formula & space group & system & method & remark & result \\
\hline
low-density amorphous InGaZnO4 (4.75 g/cm³) & - & O atom (bonded to 2 In and 1 Zn; 3.17 Å from the defect) at interstitial H (charge -1; as H on metal; nearest metals In at 1.7 Å, Zn at 3.2 Å, Ga at 3.4 Å, Ga at 3.7 Å and Zn at 3.8 Å) & HSE06 on r2SCAN geometries & such values missed their lab check; a learned potential made the glass; usually not the lowest form at this charge & oxygen-17 quadrupolar coupling C_Q 5.45 MHz \\
ReO2Br → ReOBr + O (gas phase) & - & - & PBE0-D3(BJ)//ωB97X-D3(BJ) & not checked against measurements & bond dissociation energy (BDE) at 0 K 6.64 eV \\
1,3-dimethylimidazol-2-ylidene adsorbed on α-cristobalite SiO2(101) with 4.9 single silanols per nm² & - & coverage 0.61 per nm², reacted: C5H9N2 (with H from the surface, unbound) & r2SCAN+rVV10 & - & dispersion component of the adsorption energy from the nonlocal correlation functional -0.38 eV \\
non-crystalline Si3N4 with 4.3 surface NH2 and 4.3 surface NH per square nanometer & - & reaction N-H* + Hf(NMe2)4 → N-Hf(NMe2)3* + HNMe2 (Hf(NMe2)4 = tetrakis(dimethylamido)hafnium) at a full inhibitor layer of butanoic acid (bound by nPrCOOH + NH2* → C4H7O2* + NH3; 4.3 per nm²), less one molecule per cell,, surface cell area 1.16 nm², p = 10 Pa & transition-state theory on rev-vdW-DF2//r2SCAN+rVV10 & not checked against measurements; an unconfirmed saddle; its edge-sharing tetrahedra may be unusually reactive; one patch of a glass that a learned potential made; the separated products may be too high; the slab has a lower form; with estimated vibrations & common logarithm of the net per-site reaction rate in s⁻¹ at 150 °C, competition from other reactions ignored -25.6; common logarithm of the net per-site reaction rate in s⁻¹ at 250 °C, competition from other reactions ignored -21.9; common logarithm of the net per-site reaction rate in s⁻¹ at 350 °C, competition from other reactions ignored -19.4 \\
hydrogenated amorphous silicon carbon nitride (SiCN:H) with 39 at.% H (model composition Si36N22C28H54) & - & one H2 molecule, closest guest–host pair H···H at 2.22 Å, in one cell's bottleneck centred 2.03 Å from the nearest atom of the glass without the guest & PBE0-D3(BJ) on r2SCAN+rVV10 geometries & not checked against measurements; the glass is a bond-switching model & activation energy for permeation, from the gas phase to the top of the easiest path through the glass 0.00 eV; E_a for diffusion (highest transition state on the easiest route through the glass vs. the most stable site) 0.13 eV \\
vacant O site in amorphous In–Ga–Zn oxide (In:Ga:Zn = 2:1:1) & - & simulation cell of 171 atoms, sample ID 7 & HISS & a learned potential made the glass; not checked against measurements & depth of the thermodynamic transition level ε(+2/0) below the CBM, using the most stable site for each charge -0.09 eV \\
gas-phase dissociative electron attachment e⁻ + BMe2(PH3) → BMe(PH3)⁻ + CH3 & - & - & ωB97M-V//ωB97X-D3(BJ) & not checked against measurements & thermodynamic threshold (T = 0 K) 3.73 eV \\
bare C54-TiSi2(001) & - & F atom (in F4W; bonded to W, and to Ti of the surface; one of 2 alike) of reacted WF6 (split into F4W (on Si and Ti), F (on Si and Ti) and F (on Ti)), coverage 0.64 per nm² & r2SCAN ΔSCF on r2SCAN+rVV10 geometries & not checked against measurements; the thin slab distorts; the surface is metastable, as it has a lower form; other products may be lower & F 1s core-electron binding energy shift (ΔCEBE) relative to F bound to W in an isolated WF6 molecule once the adsorbate-free substrate's work function is added -4.31 eV; initial-state F 1s chemical shift referenced to W-bonded F in the free WF6 molecule, after adding the surface's pre-adsorption work function -1.58 eV; final-state term of ΔBE(F 1s) vs. F bonded to W in gas-phase WF6, after adding the work function Φ of the adsorbate-free surface -2.73 eV \\
otherwise clean silicon (001)-(2×1) surface whose top atomic layer is germanium & - & reaction SiH3* → SiH2* + H* (decomposition of an adsorbed fragment; the group's H moves to a surface Ge atom that is three or more bonds from its site, and its Si atom bonds to a surface Ge atom that is two bonds from its site) at the two atoms of one dimer (Ge-SiH3 and Ge-H), lateral cell area of 2.36 nm² & transition-state theory on rev-vdW-DF2//r2SCAN+rVV10 & r2SCAN+rVV10 missed its lab check on barriers; a state with two lone dangling bonds may have a lower, spin-polarized form & log10(k/s⁻¹) at 400 °C 2.0; log10(k/s⁻¹) at 600 °C 4.2; log10(k/s⁻¹) at 800 °C 5.7; log10(k/s⁻¹) at 1000 °C 6.6 \\
silicon-alloyed HfO2 in the tetragonal P42/nmc structure with the solute occupying 12.5% of cation positions and filling one by one the adjacent cation layers stacked along the a axis of the polar cell & - & fully relaxed Hf28Si4O64 supercell & r2SCAN+rVV10 & the tetragonal cell is distorted, and is tetragonal only on average & density ρ 9.725 g/cm³; effective polar phonon frequency ω_eff 272 cm⁻¹ \\
anatase modification of TiO2 & - & pseudomorphic (112) layer, equibiaxial strain -3%, crystal symmetry C2/c & DFT (LDA) & not checked against measurements & deformation energy vs. the unstressed lattice 42.9 meV per formula unit; mean in-plane stress σ_∥ (tension positive) -7.0 GPa \\
bare W(110) surface & - & reaction HfI4 → HfI3* + I* at a full inhibitor layer of pyridine (bound by pyridine → C5H4N* + ½ H2; 4.7 per nm²), less one molecule per cell,, slab cell with a surface area of 1.48 nm² & r2SCAN+rVV10 & not checked against measurements; the inhibitors move aside, over an unknown barrier; the top may be a constrained point on the way into the layer & saddle-point energy relative to the isolated reactants -1.01 eV; shift of the transition-state energy by the inhibitor, inhibited less uninhibited surface, each at its best site 4.18 eV \\
W5Si3 (pentatungsten trisilicide) & I4/mcm & Cl-on-Si substitution (ClSi), Si-8h site & RPBE & not checked against measurements & ΔE_f relative to the most stable Cl site (W-rich limit set by E_f = 0 for a native defect) 0.00 eV; ΔE_f relative to the most stable Cl site (Si-rich limit set by E_f = 0 for a native defect) 1.36 eV; relative formation energy of Cl (most stable site = 0) at chemical potentials midway between the two limits 0.66 eV \\
sinoite (disilicon dinitride oxide) & - & O vacancy (VO), total spin moment of 1 μB in the -1 charge state and 0 μB in the -2 charge state & DFT-r2SCAN & a lower electronic state was found; such values missed their lab check & reorganization energy in charge state -1, from the optimized geometry of charge state -2 1.59 eV; Huang-Rhys parameter for charge state -1, from the relaxed geometry of charge state -2 33; effective harmonic phonon energy of the q = -1 potential energy curve in the -1/-2 configuration coordinate diagram 43 meV; reorganization energy in charge state -2, from the optimized geometry of charge state -1 1.06 eV; Huang-Rhys parameter for charge state -2, from the relaxed geometry of charge state -1 20; effective harmonic phonon energy of the q = -2 potential energy curve in the -1/-2 configuration coordinate diagram 44 meV \\
polar orthorhombic HfO2 (space group 29) with cation-site Sr at 3.12% and compensating O vacancies on 1.56% of the O sublattice & - & Hf31SrO63 SQS (one configuration), (111) film strained biaxially by +1%, collective polarization reversal with role reversal of polar and spacer layers & HSE06 on r2SCAN+rVV10 geometries & another path to the same state is lower & calculated VBM–CBM gap (at the transition state) 5.4 eV \\
amorphous mixed oxide of indium, gallium and zinc in the atomic proportions 3:1:2 & - & O atom (bonded to 2 In and 1 Ga; 3.13 Å from the defect) at an O vacancy holding one H (charge +1; as H on metal; the missing O was bonded to 1 In and 3 Zn; nearest metals Zn at 2.0 Å, In at 2.1 Å, Zn at 2.4 Å, Zn at 2.5 Å and Zn at 3.4 Å) & DFT-r2SCAN & not checked against measurements; a learned potential made the glass; without the cell's charged background, about 0.2 eV higher per unit of positive charge; with the core hole its sign may differ & initial-state O 1s core-level binding energy shift relative to the O average in the defect-free film 0.07 eV; change in the atom's initial-state O 1s binding energy on introducing the defect 0.08 eV \\
vacuum-separated ZrO2 (101) slab containing 8 cation planes and constructed from the non-centrosymmetric orthorhombic structure (space group Pca2_1) & - & polar c axis, coverage of 3 HCl per 37 Å² on each face & r2SCAN+rVV10 & not checked against measurements; it may have no barrier to the lower form; only metastable & avg. cation Bader charge, cation layer no. 7 from positive polar face 2.70 e; avg. cation Bader charge, cation layer no. 8 from positive polar face 2.62 e \\
diamond cubic silicon & Fd-3m & Na in an interstitial position complexed with substitutional Pt (Na(i)–Pt(Si)), total spin moment of 1 μB in the +2 charge state and 0 μB in the +1 charge state & DFT-HSE06 & the spin is unsure; the pair isn't bound at some charges; one charge would lose its carrier to a band; other motions may carry the capture; the carrier changes its orbital on the way; such barriers missed their lab check, and real ones can be far lower & Marcus barrier for electron capture in charge state +2 1.74 eV \\
CoSi2 (cobalt disilicide) & Fm-3m & Ru-on-Si substitution (RuSi) & DFT-r2SCAN & not checked against measurements & ΔE_f relative to the most stable Ru site (Co-rich limit set by E_f = 0 for a native defect) 0.87 eV; ΔE_f relative to the most stable Ru site (Si-rich limit set by E_f = 0 for a native defect) 1.78 eV; relative formation energy of Ru (most stable site = 0) at chemical potentials midway between the two limits 1.10 eV \\
amorphous indium-zinc oxide (1:5 In:Zn) & - & O atom (of a hydroxyl; neighbours Zn at 2.02 Å (which has 4 O), Zn at 2.04 Å (4 O), Zn at 2.20 Å (5 O); H at 0.972 Å; 0.97 Å from the defect) at interstitial H (charge +1; as a hydroxyl; nearest metals Zn at 2.4 Å, Zn at 2.4 Å, Zn at 2.6 Å, Zn at 2.7 Å and Zn at 2.7 Å) & r2SCAN ΔSCF & a learned potential made the glass; without the cell's charged background, about 0.2 eV higher per unit of positive charge & O 1s chemical shift in binding energy, referenced to the average of all O sites in the defect-free film 1.87 eV \\
2-butyne adsorbed on bare Cu(111) & - & coverage 1.14 per nm², intact & r2SCAN+rVV10 & - & minimum C-Cu distance between adsorbate C and surface Cu 2.05 Å; largest adsorption-induced change in C-C bond length 0.169 Å \\
amorphous mixed oxide of indium, gallium and zinc in the atomic proportions 10:1:1 & - & O atom (bonded to 2 In and 1 Ga; 2.96 Å from the defect) at an O vacancy holding one H (charge +1; as H on metal; the missing O was bonded to 2 In and 1 Ga; nearest metals Ga at 2.0 Å, In at 2.4 Å, In at 2.7 Å, In at 3.1 Å and In at 3.3 Å) & HSE06 on r2SCAN geometries & such values missed their lab check; a learned potential made the glass & oxygen-17 quadrupolar coupling C_Q 5.11 MHz \\
interstitial C near the interface of SiO2 with the polar 4H-SiC faces, (0001) and (000-1) & - & 0.7 Å into the 4H-SiC from interface 2, the C face, (000-1), of 4H-SiC against SiO2, bonded to 1 C + 3 Si at charge +2, bonded to 1 C + 1 H + 2 Si at charge -2 & DFT-r2SCAN & one site in one model; one charge is only metastable; the defect moves or rebonds away from this site; its depth differs with its charge; the same calculation in HSE06 missed its lab check & trap energy E_T − E_V for the -1/-2 transition, with E_V of 4H-SiC 3.29 eV \\
the gas-phase dissociative electron attachment e⁻ + WCl5(PMe3) → WCl4(PMe3) + Cl⁻ & - & - & ωB97M-V//ωB97X-D3(BJ) & not checked against measurements & thermodynamic threshold (T = 0 K) -1.04 eV \\
reaction 9 Cu(dmap)2(g) + 22 [Al(CH3)2Cl]2(g) → Cu9Al4(s) + 18 Al(dmap)(CH3)2(g) + 22 Al(CH3)Cl2(g) + 30 CH3(g) & - & dmap: 1-dimethylamino-2-propoxide & optB88-vdW//rev-vdW-DF2 & this method missed its lab check, putting depositions too far uphill & ΔE_elec of reaction 40.63 eV; reaction Gibbs energy at 200 °C with all gaseous species at partial pressures of 1 bar 8.71 eV; reaction Gibbs energy at 300 °C with all gaseous species at partial pressures of 1 bar 2.85 eV; reaction Gibbs energy at 400 °C with all gaseous species at partial pressures of 1 bar -2.95 eV \\
amorphous mixed oxide of indium, gallium and zinc in the atomic proportions 2:1:2 & - & In atom (bonded to 5 O; 3.08 Å from the defect) at interstitial H (charge -1; as a hydroxyl; nearest metals Zn at 2.5 Å, In at 2.7 Å, Ga at 2.7 Å, Ga at 2.9 Å and Ga at 3.0 Å) & HSE06 on r2SCAN geometries & such values missed their lab check, which had only other elements; a learned potential made the glass; it may ionize in a larger cell; metals trap two of the electrons, and in HSE06 such forms are almost never as stable as charge +1; includes a lasting rearrangement of the glass & quadrupole coupling constant C_Q of ¹¹⁵In 240 MHz \\
bare NiAl(110) surface & - & C atom (bonded to 3 H and N; one of 4 alike) of intact adsorbed SiMe2(NMe2)2, coverage = 1.08/nm2 & r2SCAN on r2SCAN+rVV10 geometries & the hole is probably overscreened in this small cell & atoms-in-molecules (AIM) charge on C with the core vacancy present and its charge counted -0.82 e; gain in QTAIM electron population of the adsorbate due to the core hole (exaggerates the charge transfer) 0.40 \\
short-circuited Cu(001)/PbZr0.5Ti0.5O3(001)/Cu(001) capacitor with a tetragonal P4mm film & - & 17 cation planes thick, ending in (Zr,Ti)O2, ordered alloy, fcc Cu strained to fit the film, abrupt single-domain model, planes counted from the interface that the polarization points away from & r2SCAN+rVV10 & not checked against measurements & cation–anion polar displacement along the film normal in cation plane 7 0.33 Å; cation–anion polar displacement along the film normal in cation plane 8 0.44 Å; cation–anion polar displacement along the film normal in cation plane 9 0.33 Å; cation–anion polar displacement along the film normal in cation plane 10 0.44 Å; cation–anion polar displacement along the film normal in cation plane 11 0.33 Å; cation–anion polar displacement along the film normal in cation plane 12 0.44 Å \\
initially clean wurtzite ZnO(10-10) surface after adsorption of 3.0 HBr molecules per nm² & - & reaction HBr(g) → HBr(surface, split or whole), A = 1.34 nm² per surface cell & rev-vdW-DF2//r2SCAN+rVV10 & not checked against measurements & cumulative average reaction energy up to this coverage, starting from zero -2.30 eV; mean differential reaction energy over the coverage step from 1.5 per nm² to this coverage -2.29 eV \\
CoAl (cobalt aluminide) & Pm-3m & freestanding 2.4 nm (110) film, thickness of 12 atomic planes & RPBE on rescaled PBEsol geometries & not checked against measurements & energy per atom relative to the bulk crystal at 0 K 0.119 eV atom⁻¹; excess energy normalized by the nominal surface area at 0 K 1.96 J/m2 \\
C-segregated Rh(111)/TiN(001) coincidence interface & - & area per solute 1.00 nm², supercell with 16:11 surface cells, rotation angle 4.3°, in-plane strains in TiN of 2.4% and -0.8% & RPBE & the same calculation in r2SCAN missed its lab check; an idealized interface, with no sites tried inside the TiN & Rice-Wang change in cleavage work per impurity atom (negative when embrittling), impurity left on the TiN side of the cleaved interface 1.91 eV \\
the gas-phase reaction TiCpEt3 → TiCpEt2 + Et & - & - & a collision-limit estimate on PBE0-D3(BJ) & not checked against measurements & log10(k∞,max/s⁻¹) at 200 °C -2.0; log10(k∞,max/s⁻¹) at 300 °C 1.7; log10(k∞,max/s⁻¹) at 400 °C 4.4 \\